Calculated properties

HSE06-D3//r2SCAN+rVV10 gives CF2 adsorbed on a fluorinated anatase TiO2(001) surface with 4.7 F per nm² in terminal (singly coordinated) sites (coverage 0.78 per nm², intact) (remark: not checked against measurements; distant slab atoms move, so it may depend on the cell's size; the real surface's reconstruction is left out; at best metastable, as a reacted form is lower in r2SCAN+rVV10) an Ead (negative values indicate attraction to the surface) of -1.18 eV.
rev-vdW-DF2//r2SCAN+rVV10 predicts that EtSH adsorbed on fluorinated bixbyite In2O3(111), with 10.1 F per nm² (coverage 0.56 per nm², intact) (remark: not checked against measurements; one of several forms of this termination) has an Ead (negative values indicate attraction to the surface) of -1.19 eV.
r2SCAN+rVV10//rev-vdW-DF2 gives MoO2Cl2 adsorbed on Si-terminated Mo3Si(110) precovered with 16.3 O per nm² (1.35 nm² cell) (remark: the same calculation in rev-vdW-DF2 missed its lab check on clean surfaces; the surface itself rearranges; the layer rearranges into a higher form than its reference, and a lower one may exist; an adsorbed state may be short-lived; it may split as it lands; the layer has a lower arrangement that the search missed; the search may have missed a lower arrangement of the layer; may include a further rebuilding of the surface) an adsorption energy, with more negative values meaning stronger binding of -3.55 eV.
rev-vdW-DF2 predicts that NiCp(NO) adsorbed on Al/Ni-terminated NiAl(110) precovered with 2.1 CH3CH(CH2)CH3 per nm² (0.94 nm² cell) (remark: this method missed its lab check on clean surfaces) has an adsorption energy, with more negative values meaning stronger binding of -2.31 eV and a ΔE_ads relative to the clean surface (positive = weaker adsorption) of -0.21 eV.
rev-vdW-DF2 gives MeOH adsorbed on bare Au(111) (coverage 0.86 per nm², intact) (remark: the same calculation in r2SCAN+rVV10 missed its lab check; the real surface's reconstruction is left out) an Ead (negative values indicate attraction to the surface) of -0.36 eV.
r2SCAN+rVV10 predicts that Ta(NMe2)5 adsorbed on fluorinated rutile SnO2(110), with 4.7 terminal F and 4.7 bridging F per nm² (coverage 0.78 per nm², intact) (remark: not checked against measurements; the gap nearly closes, so it's sensitive to the cell and method; depends on the slab's thickness) has an Ead (negative values indicate attraction to the surface) of -2.15 eV.
rev-vdW-DF2 predicts that CH3 adsorbed on Al/Ir-terminated IrAl(110) precovered with 9.8 F per nm² (1.02 nm² cell) (remark: this method missed its lab check on clean surfaces; the surface itself rearranges; the layer rearranges into a higher form than its reference, and a lower one may exist; an adsorbed state may be short-lived; the layer has a lower arrangement that the search missed; the search may have missed a lower arrangement of the layer; may include a further rebuilding of the surface) has an adsorption energy, with more negative values meaning stronger binding of -2.05 eV and a ΔE_ads relative to the clean surface (positive = weaker adsorption) of 0.00 eV.
RPBE//rev-vdW-DF2 gives atomic I adsorbed on Ru/Si-terminated CsCl-type RuSi(110) precovered with 14.4 Si per nm² (0.97 nm² cell) (remark: the same calculation in rev-vdW-DF2 missed its lab check on clean surfaces; the surface itself rearranges) an adsorption energy, with more negative values meaning stronger binding of -2.03 eV and a ΔE_ads relative to the clean surface (positive = weaker adsorption) of 0.09 eV.
rev-vdW-DF2 predicts that adsorbed RuO4 on Ru(10-15) with preadsorbed H at 14.8 atoms/nm² (1.35 nm² cell) (remark: this method missed its lab check on clean surfaces; the layer rearranges into a higher form than its reference, and a lower one may exist; the layer has a lower arrangement that the search missed) has an adsorption energy, with more negative values meaning stronger binding of -4.55 eV.
optB88-vdW//rev-vdW-DF2 predicts that Rh(MeCp)(chd) adsorbed on Rh(111) precovered with 1.3 (MeCp) per nm² (1.57 nm² cell, chd: 1,3-cyclohexadiene) (remark: the same calculation in rev-vdW-DF2 missed its lab check on clean surfaces) has an adsorption energy, with more negative values meaning stronger binding of -1.13 eV and a ΔE_ads relative to the clean surface (positive = weaker adsorption) of 0.24 eV.
RPBE//rev-vdW-DF2 gives adsorbed AlH(CH3)2 on CoAl(110) (mixed Al/Co termination, CH3 precoverage 6.6 nm⁻²) (0.91 nm² cell) (remark: the same calculation in rev-vdW-DF2 missed its lab check on clean surfaces; the layer rearranges into a higher form than its reference, and a lower one may exist) an adsorption energy, with more negative values meaning stronger binding of -0.40 eV.
ωB97M-V//r2SCAN+rVV10 predicts that CH4 on fluorinated α-Al2O3(1-102) with a terminal F coverage of 8.2 nm⁻² and a bridging F coverage of 8.2 nm⁻² (coverage 0.82 per nm², intact) (remark: not checked against measurements; the surface is metastable, as it has a lower form) has an Ead (negative values indicate attraction to the surface) of -0.13 eV.
optB88-vdW//rev-vdW-DF2 predicts that adsorbed Co(CO)4 on CoSi(100) (mixed Co/Si termination, CO precoverage 3.4 nm⁻²) (1.17 nm² cell) (remark: the same calculation in rev-vdW-DF2 missed its lab check on clean surfaces; it may split as it lands) has an adsorption energy, with more negative values meaning stronger binding of -2.63 eV.
rev-vdW-DF2 predicts that OH adsorbed on bare Re(0001) (coverage 0.95 per nm², intact) (remark: the same calculation in r2SCAN+rVV10 missed its lab check) has an Ead (negative values indicate attraction to the surface) of -3.90 eV.
rev-vdW-DF2 predicts that Al(N(CH3)2)Cl2 adsorbed on Al/Cu-terminated θ-CuAl2(101) (remark: this method missed its lab check) has an adsorption energy, with more negative values meaning stronger binding of -2.12 eV and a formation energy relative to Al(s), CH4(g), NH3(g), HCl(g) and H2(g) of -2.66 eV.
rev-vdW-DF2//r2SCAN+rVV10 gives SiH2I2 adsorption on Si0.5Ge0.5(100), each dimer OH-terminated at Si and H-terminated at Ge, in an alternating (zigzag) arrangement along the row (coverage 0.82 per nm², intact) (remark: not checked against measurements; one random arrangement of the alloy; at best metastable, as a reacted form is lower in r2SCAN+rVV10) an Ead (negative values indicate attraction to the surface) of -0.52 eV.
optB88-vdW//rev-vdW-DF2 gives SiH4 adsorbate on the Si-terminated (011) surface of PtSi (axis setting b < a < c) precovered with 5.1 F atoms per nm² (1.58 nm² cell) (remark: the same calculation in rev-vdW-DF2 missed its lab check on clean surfaces; it may split as it lands) an adsorption energy, with more negative values meaning stronger binding of -0.30 eV and a ΔE_ads relative to the clean surface (positive = weaker adsorption) of -0.02 eV.
rev-vdW-DF2 gives Cl* on Al-terminated Al3Ta(110) with C preadsorbed at a coverage of 8.6 nm⁻² (1.4 nm² cell) (remark: this method missed its lab check on clean surfaces; the surface itself rearranges; the layer rearranges into a lower form than its reference; the layer has a lower arrangement that the search missed; may include a further rebuilding of the surface) an adsorption energy, with more negative values meaning stronger binding of -4.81 eV.
rev-vdW-DF2 gives SiH3Cl adsorbed on Si-terminated CoSi2(111) precovered with 1.8 PF3 per nm² (1.12 nm² cell) (remark: this method missed its lab check on clean surfaces) an adsorption energy, with more negative values meaning stronger binding of -0.35 eV and a ΔE_ads relative to the clean surface (positive = weaker adsorption) of -0.06 eV.
rev-vdW-DF2 gives SiH3CH3 adsorbed on Ni-terminated δ-Ni2Si(100) (axes b < a < c) precovered with 13.4 Si per nm² (1.05 nm² cell) (remark: this method missed its lab check on clean surfaces) an adsorption energy, with more negative values meaning stronger binding of -0.39 eV.
r2SCAN+rVV10//rev-vdW-DF2 gives the Ni(CO)4 adsorbate on the NiSi(111) slab with mixed Ni–Si termination and a pre-existing I adlayer of 4.3 atoms/nm² (1.16 nm² cell) (remark: the same calculation in rev-vdW-DF2 missed its lab check on clean surfaces) an adsorption energy, with more negative values meaning stronger binding of -0.45 eV.
rev-vdW-DF2 gives Mo(acac)3 adsorbed on Mo(110) precovered with 24.0 B per nm² (1.75 nm² cell, acac: acetylacetonate) (remark: this method missed its lab check on clean surfaces; the search may have missed a lower arrangement of the layer) an adsorption energy, with more negative values meaning stronger binding of -2.24 eV.
r2SCAN+rVV10 gives trisilylamine adsorbed on Ge(100)-(2×1), with one OH and one H on each dimer, and every OH on the same side of the row (coverage 0.78 per nm², intact) (remark: not checked against measurements; at best metastable, as a reacted form is lower in r2SCAN+rVV10) an Ead (negative values indicate attraction to the surface) of -0.62 eV.
rev-vdW-DF2 gives SiH3CH3 adsorbed on Si-terminated IrSi(011) (axes b < a < c) precovered with 4.4 PF3 per nm² (1.57 nm² cell) (remark: this method missed its lab check on clean surfaces) an adsorption energy, with more negative values meaning stronger binding of -0.27 eV.
HSE06-D3//r2SCAN+rVV10 gives SiH(NMe2)3 adsorbed on Si(100)-(2×1), with one F on each dimer atom (coverage 0.85 per nm², intact) (remark: not checked against measurements) an Ead (negative values indicate attraction to the surface) of -0.54 eV.
RPBE//rev-vdW-DF2 predicts that Ti(N(CH3)2)4 adsorbed on Si-terminated C54-TiSi2(111) precovered with 7.7 CH3 per nm² (1.82 nm² cell) (remark: the same calculation in rev-vdW-DF2 missed its lab check on clean surfaces; the surface itself rearranges) has an adsorption energy, with more negative values meaning stronger binding of 0.43 eV.
HSE06-D3//r2SCAN+rVV10 gives SF6 adsorbed on aminated monoclinic HfO2(001), with 3.8 bridging NH2 and 3.8 bridging OH per nm² (coverage 0.95 per nm², intact) (remark: not checked against measurements; the surface is metastable, as it has a lower form) an Ead (negative values indicate attraction to the surface) of -0.33 eV.
r2SCAN+rVV10//rev-vdW-DF2 predicts that SiH3N(CH3)2 adsorbed on Si-terminated NiSi2(111) precovered with 15.6 Ni per nm² (1.15 nm² cell) (remark: the same calculation in rev-vdW-DF2 missed its lab check on clean surfaces) has an adsorption energy, with more negative values meaning stronger binding of -2.79 eV.
r2SCAN+rVV10//rev-vdW-DF2 gives CH3 adsorbed on Al-terminated RuAl(100) precovered with 14.9 F per nm² (1.07 nm² cell) (remark: the same calculation in rev-vdW-DF2 missed its lab check on clean surfaces; the surface itself rearranges) an adsorption energy, with more negative values meaning stronger binding of -0.72 eV and a ΔE_ads relative to the clean surface (positive = weaker adsorption) of 1.40 eV.
r2SCAN+rVV10 gives SiH2Cl2 adsorption on AlN(0001) covered by OH on 0.75 and H2O on 0.25 of the top Al atoms (coverage 1.00 per nm², intact) (remark: not checked against measurements; the slab has an unscreened polarization field; the surface is metastable, as it has a lower form; at best metastable, as a reacted form is lower in r2SCAN+rVV10; a bond of the surface opens) an Ead (negative values indicate attraction to the surface) of -0.67 eV.
rev-vdW-DF2//r2SCAN+rVV10 gives GaMe3 adsorbed on bare tetragonal SrTiO3(001), TiO2-ended (coverage 0.83 per nm², intact) (remark: not checked against measurements; the real surface's reconstruction is left out) an Ead (negative values indicate attraction to the surface) of -1.17 eV.
RPBE//rev-vdW-DF2 gives PH3 adsorbed on Al-terminated Ni2Al3(10-11) (remark: the same calculation in rev-vdW-DF2 missed its lab check) an adsorption energy, with more negative values meaning stronger binding of -0.36 eV.